Calculated properties

* h-boron nitride, substitutional silicon impurity at the boron site (SiB), at the measured lattice, charge 0, spin 1/2, about C3v symmetry, nucleus: N with 2 B at 1.43 Å and 1 Si at 1.69 Å, 1.69 Å from the atom with the most spin, mean of 3 alike: r²SCAN on HSE06 geometries CQ(¹⁴N) -1.33 MHz, net unpaired spin inside the atomic Voronoi polyhedron 0.065 electrons